Relaxed structures from a DFT study of Tc on Si's site in SiGe (F-43m)

They can include metastable forms and reference structures, such as a clean host or a free molecule. Learned potentials proposed many of the starting structures, and made any amorphous part.

A periodic cell (Ge128Si127Tc, charge +1, net moment 2 μB), relaxed in HSE06:
256
Lattice="-11.1025 11.1025 11.1025 11.1025 -11.1025 11.1025 11.1025 11.1025 -11.1025" pbc="T T T"
Si 9.713 9.717 -9.714
Ge 8.325 8.33 -8.326
Si 9.71 6.945 -6.934
Si 6.937 9.717 -6.938
Ge 8.325 5.552 -5.55
Ge 5.551 8.326 -5.552
Ge 8.327 11.102 -5.552
Ge 13.884 5.558 -5.544
Ge 11.102 8.33 -5.55
Si 4.161 4.164 -4.162
Si 9.71 4.168 -4.157
Si 15.264 4.162 -4.16
Si 6.937 6.94 -4.162
Si 12.484 6.942 -4.16
Si 9.714 9.717 -4.162
Si 6.942 12.496 -4.166
Ge 2.775 2.775 -2.776
Ge 8.325 2.776 -2.772
Ge 13.878 2.776 -2.771
Ge 5.551 5.55 -2.776
Ge 11.102 5.552 -2.772
Ge 2.781 8.32 -2.783
Ge 8.327 8.326 -2.776
Ge 5.558 11.096 -2.783
Si 4.163 1.389 -1.388
Si 9.713 1.389 -1.385
Si 15.266 1.387 -1.385
Si 1.386 4.161 -1.388
Si 6.937 4.164 -1.385
Si 12.489 4.164 -1.385
Si 18.039 4.161 -1.388
Si 4.161 6.936 -1.386
Si 9.713 6.941 -1.385
Si 15.263 6.937 -1.388
Si 6.942 9.716 -1.386
Si 4.177 12.51 -1.402
Si 1.407 15.28 -1.402
Ge 2.775 0 0
Ge 8.326 0 0.001
Ge 13.878 0 0.001
Ge 19.429 0.001 0.001
Ge -0.001 2.775 0
Ge 5.551 2.774 0.001
Ge 11.101 2.776 0.001
Ge 16.653 2.775 0.001
Ge 2.775 5.546 0
Ge 8.327 5.55 -0.001
Ge 13.877 5.551 0.001
Ge 5.558 8.319 -0.006
Ge 11.103 8.327 0.001
Ge 2.815 11.063 -0.039
Ge 8.331 11.102 0
Ge 5.564 13.879 -0.001
Ge 2.776 16.667 -0.001
Ge -0.001 19.434 0
Si 4.163 -1.386 1.387
Si 9.714 -1.388 1.387
Si 15.265 -1.388 1.389
Si 1.387 1.388 1.388
Si 6.938 1.388 1.388
Si 12.49 1.388 1.388
Si 18.041 1.388 1.388
Si -1.389 4.161 1.387
Si 4.163 4.161 1.389
Si 9.714 4.163 1.389
Si 15.265 4.163 1.387
Si 1.387 6.931 1.388
Si 6.942 6.936 1.393
Si 12.49 6.939 1.388
Si 4.177 9.701 1.408
Si 9.716 9.714 1.389
Tc 1.387 12.49 1.388
Si 6.946 12.49 1.388
Si -1.402 15.28 1.408
Si 4.177 15.28 1.368
Si 1.387 18.049 1.388
Ge 2.776 -2.771 2.776
Ge 8.327 -2.775 2.777
Ge 13.877 -2.776 2.775
Ge -0.001 0 2.776
Ge 5.551 0.001 2.775
Ge 11.102 0 2.775
Ge 16.653 0 2.775
Ge -2.776 2.774 2.775
Ge 2.775 2.775 2.776
Ge 8.326 2.775 2.775
Ge 13.878 2.776 2.775
Ge -0.001 5.546 2.776
Ge 5.552 5.548 2.776
Ge 11.102 5.551 2.775
Ge 16.652 5.55 2.777
Ge -2.784 8.32 2.782
Ge 2.776 8.314 2.777
Ge 8.329 8.326 2.776
Ge -0.04 11.063 2.815
Ge 5.564 11.101 2.777
Ge 2.814 13.917 2.816
Ge -0.002 16.667 2.777
Si 4.162 -4.16 4.162
Si 15.263 -4.162 4.164
Si 1.386 -1.386 4.164
Si 6.937 -1.388 4.161
Si 12.489 -1.389 4.161
Si -1.388 1.389 4.164
Si 4.163 1.387 4.164
Si 9.713 1.387 4.161
Si 15.266 1.389 4.161
Si -4.163 4.164 4.161
Si 1.388 4.161 4.164
Si 6.94 4.161 4.164
Si 12.49 4.164 4.161
Si -1.387 6.936 4.162
Si 4.167 6.933 4.168
Si 9.716 6.937 4.164
Si 1.407 9.701 4.178
Si 6.945 9.71 4.168
Si -1.402 12.51 4.178
Si 4.177 12.471 4.178
Si 1.368 15.28 4.178
Ge 11.102 -2.777 5.548
Ge 8.325 0 5.548
Ge 13.878 -0.001 5.547
Ge 11.101 2.776 5.547
Ge 16.654 2.776 5.548
Ge 13.878 5.552 5.548
Ge 8.327 -5.551 5.552
Ge 13.878 -5.552 5.551
Ge 5.551 -2.775 5.552
Ge 2.775 0.001 5.552
Ge 0 2.775 5.551
Ge 5.55 2.776 5.551
Ge 2.775 5.548 5.553
Ge -2.777 5.55 5.552
Ge 8.325 5.552 5.55
Ge -5.553 8.326 5.552
Ge -0.007 8.319 5.559
Ge 5.551 8.326 5.552
Ge 11.101 8.328 5.551
Ge -2.784 11.096 5.559
Ge 2.776 11.101 5.565
Ge 8.33 11.102 5.553
Ge -0.002 13.879 5.565
Ge 5.558 13.884 5.559
Si 6.937 -4.165 6.938
Si 12.484 -4.167 6.936
Si 4.161 -1.388 6.938
Si 9.71 -1.392 6.933
Si 15.264 -1.387 6.936
Si 1.387 1.388 6.939
Si 6.935 1.382 6.936
Si 12.49 1.388 6.931
Si -1.386 4.164 6.938
Si 4.163 4.161 6.941
Si 9.715 4.162 6.936
Si 15.27 4.168 6.933
Si -4.163 6.94 6.938
Si 1.393 6.936 6.942
Si 6.94 6.938 6.941
Si 12.495 6.942 6.936
Si -6.939 9.717 6.938
Si -1.387 9.716 6.943
Si 4.167 9.71 6.946
Si 9.716 9.714 6.941
Si -4.167 12.496 6.942
Si 1.387 12.49 6.947
Si 6.942 12.485 6.943
Ge 8.327 -8.326 8.328
Ge 5.551 -5.551 8.328
Ge 11.102 -5.555 8.326
Ge 2.776 -2.775 8.328
Ge 8.325 -2.777 8.326
Ge 0 0 8.327
Ge 5.547 0 8.326
Ge 11.101 -0.001 8.314
Ge -2.773 2.776 8.326
Ge 2.774 2.775 8.327
Ge 8.319 2.782 8.32
Ge 13.879 2.777 8.314
Ge -5.551 5.552 8.326
Ge -0.002 5.55 8.328
Ge 5.549 5.552 8.326
Ge 11.096 5.559 8.32
Ge -8.327 8.33 8.326
Ge -2.777 8.326 8.328
Ge 2.775 8.326 8.33
Ge 8.325 8.328 8.326
Ge -5.553 11.102 8.328
Ge -0.001 11.102 8.332
Ge 5.552 11.102 8.33
Si 9.714 -9.716 9.715
Si 9.71 -4.17 9.71
Si 1.386 -1.388 9.715
Si 6.932 -1.392 9.71
Si 12.47 -1.402 9.701
Si -1.386 1.389 9.714
Si 4.161 1.387 9.714
Si 9.7 1.368 9.701
Si -4.158 4.168 9.71
Si 1.388 4.163 9.715
Si 6.935 4.162 9.716
Si -6.935 6.945 9.71
Si -1.386 6.941 9.714
Si 4.163 6.937 9.717
Si 9.715 6.942 9.716
Si -9.715 9.717 9.714
Si -4.163 9.717 9.714
Si 1.388 9.714 9.717
Si 6.94 9.714 9.717
Ge 8.325 -5.555 11.103
Ge 5.547 -2.777 11.103
Ge 11.101 -2.789 11.102
Ge 2.774 0 11.102
Ge 8.313 -0.001 11.102
Ge 0 2.776 11.102
Ge 5.546 2.776 11.102
Ge 11.062 2.815 11.063
Ge -2.773 5.552 11.102
Ge 2.774 5.551 11.103
Ge 8.319 5.558 11.097
Ge -5.551 8.33 11.103
Ge 0 8.327 11.104
Ge 5.55 8.328 11.102
Si 6.935 -4.167 12.485
Si 4.161 -1.389 12.49
Si 9.7 -1.402 12.471
Si 1.387 1.388 12.491
Si 6.931 1.388 12.491
Si -1.386 4.164 12.49
Si 4.161 4.164 12.491
Si -4.161 6.942 12.485
Si 1.387 6.939 12.491
Si 6.935 6.942 12.496
Ge 2.774 -2.776 13.878
Ge 0 0 13.879
Ge 5.546 -0.001 13.879
Ge -2.772 2.776 13.879
Ge 2.774 2.776 13.879
Ge 8.313 2.777 13.88
Ge -5.545 5.558 13.885
Ge 0 5.551 13.878
Ge 5.547 5.552 13.879
Si 4.163 -4.162 15.264
Si 1.388 -1.388 15.266
Si 6.935 -1.387 15.265
Si -1.386 1.387 15.267
Si 4.161 1.388 15.267
Si -4.161 4.162 15.265
Si 1.386 4.163 15.266
Si 6.932 4.168 15.271
Si -1.389 6.937 15.264
Ge 2.774 0 16.654
Ge 0 2.775 16.654
Ge 5.547 2.776 16.655
Si 1.387 1.388 18.042
Si -1.389 4.161 18.04
Ge 0 0.001 19.43

A periodic cell (Ge128Si127Tc, net moment 1 μB), relaxed in HSE06:
256
Lattice="-11.1025 11.1025 11.1025 11.1025 -11.1025 11.1025 11.1025 11.1025 -11.1025" pbc="T T T"
Si 9.714 9.715 -9.714
Ge 8.325 8.329 -8.326
Si 9.714 6.941 -6.939
Si 6.937 9.716 -6.938
Si 6.938 15.265 -6.939
Ge 8.327 5.551 -5.552
Ge 5.55 8.327 -5.55
Ge 11.101 8.329 -5.55
Ge 8.326 11.103 -5.551
Ge 5.55 13.878 -5.551
Ge 13.878 5.561 -5.546
Si 4.163 4.162 -4.164
Si 9.714 4.165 -4.162
Si 15.263 4.164 -4.165
Si 6.938 6.939 -4.163
Si 12.488 6.945 -4.159
Si 4.161 9.714 -4.162
Si 9.713 9.716 -4.162
Si 6.939 12.492 -4.164
Si 4.163 15.267 -4.165
Ge 2.775 2.775 -2.776
Ge 8.327 2.776 -2.776
Ge 13.877 2.776 -2.776
Ge 5.552 5.549 -2.777
Ge 11.101 5.553 -2.775
Ge 8.325 8.327 -2.775
Ge 5.552 11.102 -2.776
Si 4.163 1.388 -1.388
Si 9.715 1.387 -1.389
Si 15.265 1.388 -1.389
Si 1.387 4.162 -1.388
Si 6.939 4.162 -1.388
Si 12.489 4.164 -1.388
Si 18.04 4.162 -1.389
Si 4.163 6.935 -1.388
Si 9.714 6.94 -1.387
Si 15.264 6.938 -1.388
Si 6.937 9.714 -1.386
Si 4.168 12.506 -1.393
Ge 2.775 0 0
Ge 8.327 0 0
Ge 13.877 0.001 -0.001
Ge 19.428 0 0
Ge -0.001 2.775 0
Ge 5.551 2.775 0
Ge 11.103 2.775 -0.001
Ge 16.652 2.775 0
Ge 2.775 5.549 0.001
Ge 8.329 5.548 0
Ge 13.877 5.551 0
Ge -0.002 8.323 -0.001
Ge 5.556 8.316 -0.001
Ge 11.102 8.327 0.001
Ge 2.791 11.095 -0.016
Ge 8.325 11.102 0.001
Ge 5.553 13.884 0.003
Ge 2.776 16.657 -0.001
Ge 0 19.431 0.001
Si 4.163 -1.387 1.387
Si 9.716 -1.386 1.387
Si 15.263 -1.386 1.388
Si 1.387 1.388 1.388
Si 6.939 1.388 1.388
Si 12.49 1.388 1.388
Si 18.04 1.388 1.388
Si -1.389 4.162 1.387
Si 4.163 4.162 1.388
Si 9.716 4.161 1.388
Si 15.263 4.161 1.387
Si 1.387 6.937 1.388
Si 6.943 6.933 1.39
Si 12.49 6.939 1.388
Si 4.169 9.704 1.388
Si 9.714 9.714 1.388
Tc 1.387 12.49 1.388
Si 6.938 12.49 1.388
Si 4.169 15.276 1.388
Si 1.387 18.043 1.388
Ge 2.775 -2.774 2.775
Ge 8.329 -2.773 2.776
Ge 13.877 -2.775 2.776
Ge -0.001 0 2.776
Ge 5.551 0 2.775
Ge 11.103 0.001 2.777
Ge 16.652 0 2.776
Ge -2.777 2.775 2.775
Ge 2.775 2.775 2.776
Ge 8.327 2.775 2.776
Ge 13.877 2.775 2.777
Ge 0 5.549 2.775
Ge 5.551 5.549 2.777
Ge 16.65 5.548 2.776
Ge 11.103 5.551 2.776
Ge 2.776 8.323 2.776
Ge 8.327 8.325 2.776
Ge -0.017 11.096 2.792
Ge 5.553 11.096 2.773
Ge 2.791 13.885 2.792
Ge -0.002 16.657 2.776
Si 4.163 -4.16 4.164
Si 15.264 -4.162 4.164
Si 1.387 -1.387 4.164
Si 6.939 -1.387 4.163
Si 12.489 -1.388 4.164
Si -1.389 1.388 4.164
Si 4.163 1.387 4.164
Si 9.715 1.388 4.164
Si 15.265 1.387 4.164
Si 1.387 4.162 4.164
Si 6.94 4.162 4.164
Si 12.49 4.164 4.164
Si -1.389 6.935 4.164
Si 4.163 6.937 4.164
Si 9.715 6.938 4.164
Si -4.163 9.714 4.161
Si 1.388 9.704 4.169
Si 6.94 9.713 4.163
Si -1.394 12.506 4.169
Si 4.168 12.474 4.169
Si -4.166 15.267 4.163
Si 1.386 15.276 4.169
Ge 11.102 8.33 5.549
Ge 8.325 -5.552 5.551
Ge 5.552 -2.774 5.552
Ge 11.101 -2.778 5.55
Ge 2.775 0 5.552
Ge 8.327 0 5.551
Ge 13.877 0 5.552
Ge 0 2.775 5.552
Ge 5.551 2.775 5.552
Ge 11.103 2.776 5.552
Ge -2.777 5.549 5.552
Ge 2.776 5.549 5.552
Ge 8.327 5.551 5.553
Ge 13.878 5.553 5.55
Ge -5.551 8.327 5.551
Ge -0.001 8.316 5.557
Ge 5.55 8.326 5.551
Ge -2.777 11.102 5.552
Ge 2.772 11.097 5.554
Ge 8.326 11.102 5.55
Ge -5.552 13.878 5.55
Ge 0.002 13.884 5.554
Ge 5.552 13.879 5.552
Si 6.938 -4.163 6.939
Si 12.488 -4.17 6.935
Si 4.163 -1.387 6.94
Si 9.714 -1.39 6.938
Si 1.387 1.388 6.94
Si 6.938 1.386 6.939
Si 12.49 1.388 6.94
Si -1.388 4.162 6.94
Si 4.164 4.162 6.94
Si 9.716 4.164 6.941
Si -4.164 6.939 6.939
Si 1.389 6.933 6.943
Si 6.938 6.939 6.939
Si 12.492 6.945 6.935
Si -6.939 9.716 6.938
Si -1.386 9.714 6.937
Si 4.163 9.713 6.941
Si 9.714 9.716 6.939
Si -4.165 12.492 6.939
Si 1.387 12.49 6.938
Si 6.939 12.488 6.939
Ge 8.326 -8.327 8.327
Ge 5.55 -5.552 8.326
Ge 11.101 -5.553 8.326
Ge 2.775 -2.773 8.33
Ge 8.327 -2.776 8.327
Ge 13.878 -2.786 8.321
Ge -0.001 0 8.328
Ge 5.551 0 8.328
Ge 11.105 -0.006 8.325
Ge -2.776 2.776 8.328
Ge 2.775 2.775 8.328
Ge 8.325 2.776 8.326
Ge 13.875 2.781 8.325
Ge -0.001 5.548 8.33
Ge -5.552 5.551 8.327
Ge 5.552 5.551 8.327
Ge 11.101 5.561 8.321
Ge -8.326 8.329 8.326
Ge -2.776 8.327 8.326
Ge 2.776 8.325 8.328
Ge 8.325 8.329 8.326
Ge -5.552 11.103 8.327
Ge 0 11.102 8.326
Ge 5.55 11.102 8.327
Si 9.714 -9.716 9.715
Si 9.714 -4.165 9.714
Si 1.387 -1.386 9.717
Si 6.937 -1.39 9.715
Si 12.489 -1.398 9.709
Si -1.389 1.387 9.715
Si 4.164 1.388 9.715
Si 9.709 1.372 9.709
Si -4.163 4.165 9.715
Si 1.388 4.162 9.717
Si 6.94 4.164 9.717
Si 12.491 4.174 9.709
Si -6.939 6.941 9.714
Si -1.387 6.94 9.714
Si 4.163 6.938 9.716
Si 9.714 6.943 9.714
Si -9.715 9.715 9.714
Si -4.163 9.716 9.714
Si 1.388 9.714 9.714
Si 6.938 9.716 9.715
Ge 8.325 -5.553 11.101
Ge 5.55 -2.778 11.102
Ge 2.776 0.001 11.103
Ge 8.324 -0.006 11.106
Ge -0.001 2.775 11.103
Ge 5.551 2.776 11.103
Ge 11.086 2.783 11.087
Ge -2.775 5.553 11.102
Ge 2.775 5.551 11.103
Ge 8.32 5.562 11.102
Ge -5.551 8.329 11.101
Ge 0 8.327 11.102
Ge 5.548 8.33 11.102
Si 6.934 -4.17 12.488
Si 4.163 -1.388 12.49
Si 9.708 -1.398 12.49
Si 1.387 1.388 12.49
Si 6.939 1.388 12.49
Si -1.389 4.164 12.49
Si 4.163 4.164 12.491
Si 9.708 4.174 12.491
Si -4.16 6.945 12.488
Si 1.387 6.939 12.49
Si 6.934 6.945 12.493
Ge 2.775 -2.775 13.877
Ge 8.32 -2.786 13.879
Ge -0.002 0.001 13.878
Ge 5.551 0 13.877
Ge -2.777 2.776 13.877
Ge 2.776 2.775 13.878
Ge 8.324 2.781 13.875
Ge -5.546 5.562 13.879
Ge -0.001 5.551 13.877
Ge 5.55 5.553 13.879
Si 4.163 -4.163 15.265
Si 1.388 -1.386 15.264
Si -1.389 1.388 15.265
Si 4.164 1.387 15.265
Si -4.166 4.164 15.264
Si 1.387 4.162 15.264
Si -1.389 6.938 15.265
Ge 2.775 0 16.653
Ge -0.001 2.775 16.653
Ge 2.775 5.548 16.651
Si 1.387 1.388 18.041
Si -1.389 4.162 18.041
Ge 0 0 19.429

A periodic cell (Ge128Si127Tc, charge -1), relaxed in HSE06:
256
Lattice="-11.1025 11.1025 11.1025 11.1025 -11.1025 11.1025 11.1025 11.1025 -11.1025" pbc="T T T"
Ge 8.326 8.326 -8.325
Si 15.266 6.936 -6.938
Si 6.939 9.714 -6.939
Si 12.49 9.712 -6.939
Ge 5.55 8.327 -5.55
Ge 11.101 8.326 -5.551
Ge 8.33 11.103 -5.555
Ge 13.873 5.557 -5.545
Ge 5.551 13.879 -5.55
Si 4.163 4.163 -4.164
Si 15.266 4.164 -4.166
Si 6.94 6.938 -4.165
Si 12.49 6.944 -4.158
Si 4.163 9.714 -4.161
Si 9.715 9.714 -4.164
Si 6.944 12.489 -4.168
Si 4.16 15.263 -4.16
Ge 2.774 2.776 -2.775
Ge 8.326 2.777 -2.777
Ge 5.55 5.552 -2.775
Ge 11.101 5.551 -2.777
Ge 8.325 8.327 -2.775
Ge 5.556 11.107 -2.781
Ge 2.776 13.879 -2.769
Ge 5.549 16.652 -2.774
Si 4.16 1.388 -1.385
Si 15.265 1.388 -1.39
Si 1.388 4.166 -1.387
Si 6.939 4.163 -1.388
Si 12.49 4.163 -1.39
Si 4.163 6.941 -1.388
Si 9.715 6.939 -1.388
Si 1.395 9.712 -1.39
Si 6.936 9.714 -1.388
Si 4.165 12.482 -1.39
Si 9.711 12.49 -1.387
Si 6.935 15.263 -1.385
Si 4.16 18.038 -1.385
Si 1.387 20.815 -1.387
Ge 2.774 -0.002 0.001
Ge 8.327 0.001 -0.001
Ge 13.876 0.001 -0.001
Ge 19.43 -0.001 0.001
Ge 0.001 2.777 0.001
Ge 5.55 2.776 0.001
Ge 11.103 2.774 -0.001
Ge 16.652 2.775 -0.001
Ge 8.33 5.547 0.001
Ge 2.774 5.556 0.001
Ge 13.877 5.55 -0.001
Ge 5.556 8.321 0.005
Ge 11.101 8.327 0.001
Ge 2.767 11.11 0.008
Ge 8.322 11.104 0.001
Ge 0.007 13.87 0.008
Ge 5.544 13.879 -0.001
Ge 2.776 16.647 -0.001
Ge 0.001 19.425 0.001
Si 4.162 -1.39 1.389
Si 9.717 -1.385 1.388
Si 15.263 -1.385 1.388
Si 1.387 1.388 1.388
Si 6.938 1.388 1.388
Si 12.49 1.388 1.388
Si 18.041 1.388 1.388
Si -1.388 4.166 1.389
Si 4.162 4.166 1.388
Si 9.717 4.161 1.388
Si 15.263 4.161 1.388
Si 1.387 6.947 1.388
Si 6.944 6.934 1.387
Si 12.49 6.939 1.388
Si -1.391 9.712 1.396
Si 4.165 9.713 1.38
Si 9.712 9.715 1.388
Tc 1.387 12.49 1.388
Si 6.931 12.49 1.388
Si 4.165 15.268 1.396
Si 1.387 18.034 1.388
Si -1.388 20.815 1.388
Ge 8.33 -2.772 2.775
Ge 13.877 -2.775 2.777
Ge 0.001 -0.002 2.775
Ge 5.55 -0.001 2.775
Ge 11.103 0.001 2.778
Ge 16.652 0.001 2.777
Ge -2.776 2.776 2.775
Ge 2.774 2.777 2.775
Ge 8.327 2.775 2.777
Ge 13.876 2.774 2.778
Ge 16.649 5.547 2.775
Ge 0 5.556 2.775
Ge 5.551 5.552 2.777
Ge 11.103 5.55 2.777
Ge 2.776 8.333 2.777
Ge 8.325 8.326 2.777
Ge 0.007 11.11 2.768
Ge 5.544 11.101 2.777
Ge -2.77 13.879 2.777
Ge 2.767 13.87 2.768
Ge 8.322 13.877 2.775
Ge -0.002 16.647 2.777
Ge 2.774 19.425 2.775
Si 9.715 -4.163 4.164
Si 15.266 -4.164 4.163
Si 6.939 -1.387 4.164
Si 12.49 -1.387 4.166
Si -1.386 1.388 4.161
Si 4.16 1.388 4.161
Si 9.715 1.388 4.166
Si 15.265 1.387 4.166
Si -4.165 4.163 4.164
Si 1.387 4.166 4.163
Si 6.938 4.164 4.163
Si 12.489 4.163 4.166
Si -1.389 6.941 4.164
Si 4.16 6.942 4.161
Si 9.714 6.939 4.163
Si -4.162 9.714 4.164
Si 1.379 9.712 4.166
Si 6.935 9.718 4.161
Si -1.391 12.482 4.166
Si 4.165 12.498 4.166
Si 9.712 12.491 4.163
Si -4.161 15.263 4.161
Si 1.395 15.268 4.166
Si 6.936 15.266 4.164
Si -1.385 18.038 4.161
Ge 5.547 2.775 5.548
Ge 11.102 8.33 5.548
Ge 2.776 11.101 5.545
Ge -0.002 13.879 5.545
Ge 8.325 -5.552 5.551
Ge 5.55 -2.777 5.551
Ge 11.101 -2.776 5.553
Ge 2.774 -0.001 5.551
Ge 8.326 -0.001 5.553
Ge 13.876 0.001 5.556
Ge 0 2.776 5.551
Ge 11.103 2.774 5.556
Ge -2.776 5.552 5.551
Ge 2.776 5.552 5.552
Ge 8.327 5.551 5.552
Ge 13.879 5.551 5.553
Ge -5.551 8.327 5.551
Ge 0.004 8.321 5.557
Ge 5.549 8.328 5.55
Ge -2.782 11.107 5.557
Ge 8.325 11.101 5.552
Ge -5.551 13.879 5.552
Ge 5.556 13.874 5.557
Ge -2.775 16.652 5.55
Si 9.715 -6.939 6.94
Si 6.94 -4.162 6.941
Si 12.49 -4.169 6.934
Si 4.163 -1.387 6.94
Si 9.717 -1.385 6.942
Si 1.387 1.388 6.939
Si 6.933 1.388 6.934
Si 12.49 1.388 6.947
Si -1.389 4.163 6.94
Si 4.162 4.164 6.939
Si 9.714 4.164 6.942
Si -4.166 6.937 6.941
Si 1.386 6.934 6.944
Si 6.937 6.94 6.938
Si 12.489 6.944 6.934
Si -6.94 9.714 6.94
Si -1.389 9.714 6.937
Si 4.16 9.718 6.936
Si 9.714 9.715 6.939
Si -4.169 12.489 6.944
Si 1.387 12.49 6.932
Si 6.944 12.491 6.944
Si -1.385 15.263 6.936
Ge 8.33 -8.328 8.331
Ge 5.55 -5.552 8.326
Ge 11.101 -5.55 8.327
Ge 2.774 -2.772 8.331
Ge 8.328 -2.774 8.329
Ge 13.873 -2.782 8.321
Ge -0.002 0.001 8.328
Ge 5.552 -0.001 8.327
Ge 11.101 -0.001 8.334
Ge -2.777 2.777 8.327
Ge 2.776 2.775 8.328
Ge 8.32 2.771 8.321
Ge 0 5.547 8.331
Ge 5.552 5.551 8.328
Ge 11.106 5.557 8.321
Ge -8.326 8.326 8.327
Ge -2.776 8.327 8.326
Ge 2.776 8.327 8.326
Ge 8.327 8.326 8.328
Ge -5.556 11.103 8.331
Ge 0 11.104 8.323
Ge 5.551 11.101 8.326
Ge 2.774 13.877 8.323
Si 9.717 -9.715 9.718
Si 6.939 -6.939 9.715
Si 4.163 -4.163 9.715
Si 9.717 -4.16 9.718
Si 1.387 -1.385 9.718
Si 6.942 -1.385 9.718
Si 4.165 1.388 9.715
Si 9.712 1.396 9.713
Si 1.387 4.161 9.718
Si 6.941 4.164 9.714
Si 12.482 4.165 9.713
Si -1.389 6.939 9.715
Si 4.162 6.939 9.715
Si 9.714 6.936 9.714
Si -4.165 9.714 9.715
Si 1.387 9.715 9.712
Si 6.938 9.715 9.715
Si -1.388 12.49 9.712
Ge 8.326 -5.55 11.102
Ge 5.552 -2.776 11.102
Ge 11.101 -2.769 11.102
Ge 2.777 0.001 11.104
Ge 8.333 -0.001 11.102
Ge -0.002 2.774 11.104
Ge 5.555 2.774 11.104
Ge -2.777 5.551 11.102
Ge 2.776 5.55 11.104
Ge 8.321 5.557 11.107
Ge -5.552 8.326 11.102
Ge 0 8.327 11.102
Ge 5.547 8.33 11.103
Si 6.933 -4.169 12.491
Si 4.165 -1.387 12.491
Si 1.387 1.388 12.491
Si 6.946 1.388 12.491
Si -1.391 4.163 12.491
Si 4.165 4.163 12.49
Si 9.712 4.165 12.483
Si -4.159 6.944 12.491
Si 1.387 6.939 12.491
Si 6.933 6.944 12.49
Ge 2.776 -2.775 13.878
Ge 8.32 -2.782 13.874
Ge -0.002 0.001 13.877
Ge 5.555 0.001 13.877
Ge 2.777 2.774 13.877
Ge -5.546 5.557 13.874
Ge -0.002 5.55 13.878
Ge 5.552 5.551 13.88
Si 4.162 -4.164 15.267
Si 1.387 -1.385 15.263
Si 4.165 1.387 15.266
Si 1.387 4.161 15.263
Ge 2.776 0.001 16.653
Ge -0.002 2.775 16.653
Ge 2.774 5.547 16.65
Si 1.387 1.388 18.042
Ge 0 -0.001 19.43
